Computed values

o-phase Hf0.5Zr0.5O2(100) on an amorphous SiO2 layer, Zr atom (bonded to 1 H at 1.99 Å and 7 O at 2.07 to 2.44 Å; bonded to the added H; 3.6 Å into the orthorhombic Hf0.5Zr0.5O2 from the interface) at interstitial H (charge -1; 3.4 Å into the orthorhombic Hf0.5Zr0.5O2 from the interface) in a stack by HSE06 (remark: one small model of the interface; the alloy is an ordered stand-in) => q_Zr (IAO, ground state) 1.50 e